{"formula": "TaMo₂Sn", "sg": "P4₂/mmc, #131", "xc": "DFT-r2SCAN", "shear modulus [GPa]": 107, "Young's modulus [GPa]": 276}
{"formula": "HfTaP₂", "sg": "Imm2, #44", "xc": "DFT-r2SCAN", "shear modulus [GPa]": 109, "Young's modulus [GPa]": 271}